With RPBE ΔSCF on r2SCAN+rVV10 geometries, we obtain for a C atom (bonded to 3 H and O) of intact adsorbed SiMe3(OMe) on bare, distorted (100) surface of cubic TaN (coverage 0.65 per nm²) (remark: not checked against measurements; the thin slab distorts; the surface is metastable, as it has a lower form; the slab is probably too thin, so it may be 0.4 eV off; at best metastable, as a reacted form is lower) a core-level C 1s binding-energy shift (relative to C bonded to 3 H and O in gaseous SiMe3(OMe), after adding the adsorbate-free surface's work function) of -1.40 eV.
With PBEsol ΔSCF on r2SCAN+rVV10 geometries, we obtain for a C atom (in C9H17N2Zr; bonded to 3 H and N; one of 4 alike) of reacted ZrCp(NMe2)3 (split into C9H17N2Zr (on O) and C2H6N (on Si)) on dehydrated amorphous SiO2 with strained, exposed Si sites and 1.4 free OH/nm² (coverage 0.69 per nm²) (remark: not checked against measurements; one small patch, and a learned potential made the glass; the surface is metastable, as it has a lower form; other products may be lower) a ΔBE(C 1s) relative to C bound to 3 H and N in CpZr(NMe2)3 vapor of -0.04 eV.
With PBEsol ΔSCF on r2SCAN+rVV10 geometries, we obtain for a C atom (bonded to 3 H and Si, and to Hf of the surface) of intact adsorbed SiMe4 on bare (001) surface of monoclinic HfO2 (coverage 0.95 per nm²) (remark: not checked against measurements; the surface is metastable, as it has a lower form) a core-level C 1s binding-energy shift (relative to C bonded to 3 H and Si in gaseous SiMe4) of -0.21 eV.
Calculations on a C atom (in C2H5Zn; bonded to 3 H and C) of reacted ZnEt2 (split into C2H5Zn (on Ge and O) and C2H5 (on Si)) on dimerized (100) face of Si0.5Ge0.5, each dimer carrying OH on its silicon atom and H on its germanium atom, with the OH groups zigzagging from side to side along the row (coverage 0.82 per nm²) with PBEsol ΔSCF on r2SCAN+rVV10 geometries (remark: not checked against measurements; one random arrangement of the alloy; other products may be lower) yield a C 1s binding energy shift vs. C bonded to 3 H and C in gas-phase DEZ of -0.81 eV.
With HSE06 ΔSCF on r2SCAN+rVV10 geometries, we obtain for a C atom (bonded to 3 H and N; one of 2 alike) of intact adsorbed SiH3(NMe2) on bare AlN(10-10) surface (coverage 1.08 per nm²) (remark: not checked against measurements; at best metastable, as a reacted form is lower) a core-level C 1s binding-energy shift (relative to C bonded to 3 H and N in gaseous SiH3(NMe2)) of -1.22 eV.
With r2SCAN ΔSCF on r2SCAN+rVV10 geometries, we obtain for a C atom (bonded to O and Mo; one of 3 alike) of intact adsorbed Mo(CO)6 on bare Pd(111) (coverage 0.95 per nm²) (remark: not checked against measurements; at best metastable, as a reacted form is lower) a C 1s core-level shift (work function of the adsorbate-free surface added) with respect to C bound to O and Mo in gaseous molybdenum hexacarbonyl of -2.35 eV, an initial-state part of the C 1s shift (relative to C bonded to O and Mo in gaseous hexacarbonylmolybdenum, after adding the adsorbate-free surface's work function) of 0.19 eV and a final-state (screening) part of the C 1s shift (relative to C bonded to O and Mo in gaseous hexacarbonylmolybdenum, after adding the adsorbate-free surface's work function) of -2.54 eV.
Calculations on a C atom (bonded to H and 2 O, and to O of the surface) of intact adsorbed HCOOH on hydroxyl-covered hexagonal La2O3(0001) bearing 10.0 OH groups per square nanometer (coverage 0.83 per nm²) with r2SCAN ΔSCF on r2SCAN+rVV10 geometries (remark: not checked against measurements; one of several forms of this termination; the surface is metastable, as it has a lower form; at best metastable, as a reacted form is lower; a bond of the surface opens; a little less sure, as it converged slowly) yield a C 1s core-level shift relative to C bonded to H and 2 O in gas-phase HCOOH of -3.03 eV and a final-state (screening) contribution to the C 1s binding-energy shift relative to C bonded to H and 2 O in gaseous HCOOH of -2.13 eV.
Calculations on a C atom (in C3H9Si; bonded to 3 H and Si; one of 3 alike) of the adsorbed product of the step SiMe3(NHSiMe3) → SiMe3* + NHSiMe3* on bare TiN(100) (coverage 0.86 per nm²) with RPBE ΔSCF on r2SCAN+rVV10 geometries (remark: not checked against measurements; the program warned about the relaxation's electronic state; the product may have lower forms; the hole is probably overscreened in this small cell) yield a core-level C 1s binding-energy shift (relative to C bonded to 3 H and Si in gaseous SiMe3(NHSiMe3), after adding the adsorbate-free surface's work function) of -1.63 eV.
With PBEsol ΔSCF on r2SCAN+rVV10 geometries, we obtain for a C atom (bonded to 3 H and C; 3.5 Å above the adsorbate-free surface's top heavy atom; one of 3 alike) of intact adsorbed Si(OEt)4 on bare (0001)-oriented β-Si3N4 surface (coverage 0.67 per nm²) (remark: not checked against measurements; the surface is metastable, as it has a lower form; partly dissociated, with a bond stretched by over 18%) a C 1s CLS referenced to C bonded to 3 H and C in the free Si(OEt)4 molecule of 0.36 eV.
Calculations on a C atom (in CF2; bonded to 2 F, and to C and Si of the surface) of reacted CF2 (turned into C2H3F2 (with CH3 from the slab, on Si)) on Si(111), with one CH3 on each top Si atom (coverage 0.87 per nm²) with PBEsol ΔSCF on r2SCAN+rVV10 geometries (remark: not checked against measurements; other products may be lower) yield a C 1s BE shift from C with 2 bonded F neighbors in CF2 vapor of -5.66 eV.
With r2SCAN ΔSCF on r2SCAN+rVV10 geometries, we obtain for a C atom (bonded to H and 2 C, and to 2 Ru of the surface; one of 2 alike) of intact adsorbed (2,4-dimethylpentadienyl)(ethylcyclopentadienyl)ruthenium on pristine ruthenium (0001) substrate (coverage 0.99 per nm²) (remark: not checked against measurements; partly dissociated, with a bond stretched by over 18%) a core-level C 1s binding-energy shift (relative to C bonded to H, 2 C and Ru in gaseous Ru(EtCp)(dmpd), a mean over 2 such atoms, after adding the adsorbate-free surface's work function) of -0.12 eV, an initial-state part of the C 1s shift (relative to C bonded to H, 2 C and Ru in gaseous Ru(EtCp)(dmpd), a mean over 2 such atoms, after adding the adsorbate-free surface's work function) of 2.43 eV and a final-state (screening) part of the C 1s shift (relative to C bonded to H, 2 C and Ru in gaseous Ru(EtCp)(dmpd), a mean over 2 such atoms, after adding the adsorbate-free surface's work function) of -2.55 eV.
With PBEsol ΔSCF on r2SCAN+rVV10 geometries, we obtain for a C atom (in C4H10N; bonded to 3 H and C; C-C 1.52 Å) of reacted Hf(NEt2)4 (split into C12H30HfN3 (on O) and C4H10N (on Mo)) on O-covered Mo(110) (0.50 ML, threefold sites, 2×1) (coverage 0.55 per nm²) (remark: not checked against measurements; other products may be lower) a core-level C 1s binding-energy shift (relative to C bonded to 3 H and C in gaseous Hf(NEt2)4, after adding the adsorbate-free surface's work function) of -0.24 eV.
Calculations on a C atom (bonded to 3 H and Si; C-Si 1.88 Å) of intact adsorbed SiMe2(NMe2)2 on bare bixbyite In2O3(111) (coverage 0.56 per nm²) with HSE06 ΔSCF on r2SCAN+rVV10 geometries (remark: not checked against measurements) yield a C 1s core-electron binding energy shift (ΔCEBE) from C with 3 H and one Si as bonded neighbors in an isolated Me2Si(NMe2)2 molecule of 0.60 eV.
Calculations on a C atom (in C2H5N; bonded to 2 H and N, and to Rh of the surface) of the adsorbed product of the step NMe2* → MeN=CH2* + H* (earlier: NMe2 is adsorbed alone) on pristine rhodium (111) substrate (coverage 1.01 per nm²) with PBEsol ΔSCF on r2SCAN+rVV10 geometries (remark: not checked against measurements; the product may have lower forms) yield a core-level C 1s binding-energy shift (relative to C bonded to 3 H and N in gaseous HNMe2, after adding the adsorbate-free surface's work function) of -1.97 eV.
Calculations on a C atom (in a molecule with no bond to the surface; bonded to 3 H and Si; one of 3 alike) of intact adsorbed SiMe3(OMe) on hydroxylated α-Al2O3(0001) surface with 15.3 bridging OH groups per nm² (coverage 0.73 per nm²) with HSE06 ΔSCF on r2SCAN+rVV10 geometries (remark: not checked against measurements) yield a C 1s core-level shift vs. C bonded to 3 H and Si in gas-phase SiMe3(OMe) of -0.80 eV.
With RPBE ΔSCF on r2SCAN+rVV10 geometries, we obtain for a C atom (in CO; bonded to O, and to Co of the surface; one of 2 alike) of the adsorbed product of the step Co(C5H5)(CO)* → Co(C5H5)* + CO* (earlier: CoCp(CO)2 dissociates at its bond to CO) on bare Co(0001) (coverage 1.19 per nm²) (remark: not checked against measurements; the product may have lower forms) a C 1s CLS (ref. C bonded to O and Co in gaseous Co(C5H5)(CO)2, work function of the adsorbate-free surface added) of -2.15 eV.
Calculations on a C atom (in C6H18N3Ti; bonded to 3 H and N; 2.9 Å above the adsorbate-free surface's top heavy atom) of reacted TiCp(NMe2)3 (split into C6H18N3Ti (on Si and Ti) and C5H5 (on Ti)) on bare, unpassivated (001) surface of the C54 polymorph of TiSi2 (coverage 0.64 per nm²) with RPBE ΔSCF on r2SCAN+rVV10 geometries (remark: not checked against measurements; the thin slab distorts; the surface is metastable, as it has a lower form; other products may be lower) yield a core-level C 1s binding-energy shift (relative to C bonded to 3 H and N in gaseous TiCp(NMe2)3, after adding the adsorbate-free surface's work function) of -0.99 eV.
Calculations on a C atom (in C2H6N; bonded to 3 H and N; one of 2 alike) of the adsorbed product of the step Hf(NMe2)4 → Hf(NMe2)3* + NMe2* on bare Al(111) (coverage 0.91 per nm²) with RPBE ΔSCF on r2SCAN+rVV10 geometries (remark: not checked against measurements; the product may have lower forms) yield a core-level C 1s binding-energy shift (relative to C bonded to 3 H and N in gaseous Hf(NMe2)4, a mean over 8 such atoms, after adding the adsorbate-free surface's work function) of -1.28 eV.
Calculations on a C atom (bonded to H and 2 C; one of 2 alike) of intact adsorbed (1,3-cyclohexadiene)(methylcyclopentadienyl)iridium on Ir(111)-(2×2)-O (θ = 1/4, fcc sites) (coverage 0.98 per nm²) with PBEsol ΔSCF on r2SCAN+rVV10 geometries (remark: not checked against measurements; partly dissociated, with a bond stretched by over 18%; a bond of the surface opens) yield a core-level C 1s binding-energy shift (relative to C bonded to H, 2 C and Ir in gaseous Ir(MeCp)(chd), C-C 1.42 to 1.43 Å, C-Ir 2.27 Å, after adding the adsorbate-free surface's work function) of -1.16 eV.
Calculations on a C atom (in C2H5O; bonded to 2 H, O and C) of reacted EtOH (split into C2H5O (on Si) and H (on C)) on clean hexagonal 4H-SiC(11-20) (coverage 0.93 per nm²) with PBEsol ΔSCF on r2SCAN+rVV10 geometries (remark: not checked against measurements; other products may be lower) yield a C 1s CLS relative to the free EtOH molecule, C bound to 2 H, O and C of -1.26 eV.
Calculations on a C atom (bonded to H, 2 C and Ru; one of 6 alike) of intact adsorbed Ru(EtCp)2 on bare Cu2O(111) (coverage 0.81 per nm²) with HSE06 ΔSCF on r2SCAN+rVV10 geometries (remark: not checked against measurements; another termination may be more stable; the surface is metastable, as it has a lower form) yield a core-level C 1s binding-energy shift (relative to C bonded to H, 2 C and Ru in gaseous Ru(EtCp)2, a mean over 6 such atoms) of 0.25 eV.
Calculations on a C atom (in C2H5Zn; bonded to 3 H and C) of the adsorbed product of the step ZnEt2 → ZnEt* + Et* on bare TiO2 rutile (110) surface (coverage 0.87 per nm²) with r2SCAN ΔSCF on r2SCAN+rVV10 geometries (remark: not checked against measurements; the product may have lower forms) yield a C 1s binding energy shift vs. C bonded to 3 H and C in gas-phase DEZ of -0.26 eV, an initial-state part of the C 1s shift (relative to C bonded to 3 H and C in gaseous ZnEt2) of 1.16 eV and a final-state (screening) part of the C 1s shift relative to C bonded to 3 H and C in gaseous ZnEt2 of -1.42 eV.
Calculations on a C atom (bonded to 3 H and C; one of 2 alike) of intact adsorbed iPrOH on hydroxylated wz-ZnO(0001) (5.6 μ-OH nm⁻²) (coverage 0.92 per nm²) with HSE06 ΔSCF on r2SCAN+rVV10 geometries (remark: not checked against measurements; the slab has an unscreened polarization field; at best metastable, as a reacted form is lower; a bond of the surface opens) yield a core-level C 1s binding-energy shift relative to C bonded to 3 H and C in gaseous iPrOH, a mean over 2 such atoms of -1.79 eV.
With HSE06 ΔSCF on r2SCAN+rVV10 geometries, we obtain for a C atom (bonded to 2 H, O and C; one of 4 alike) of intact adsorbed Si(OEt)4 on bare (-111) surface of monoclinic ZrO2 (coverage 0.75 per nm²) (remark: not checked against measurements) a ΔBE C 1s vs. C bonded to 2 H, O and C in Si(OEt)4(g) of -0.30 eV.
With r2SCAN ΔSCF on r2SCAN+rVV10 geometries, we obtain for a C atom (in C4H10O2P; bonded to 3 H and C) of reacted BuPO3H2 (split into C4H10O2P (on W) and OH (on W)) on bare W(110) (coverage 0.67 per nm²) (remark: not checked against measurements; other products may be lower) a core-level C 1s binding-energy shift (relative to C bonded to 3 H and C in gaseous BuPO3H2, after adding the adsorbate-free surface's work function) of -1.10 eV, an initial-state part of the C 1s shift (relative to C bonded to 3 H and C in gaseous BuPO3H2, after adding the adsorbate-free surface's work function) of 0.73 eV and a final-state (screening) part of the C 1s shift (relative to C bonded to 3 H and C in gaseous BuPO3H2, after adding the adsorbate-free surface's work function) of -1.83 eV.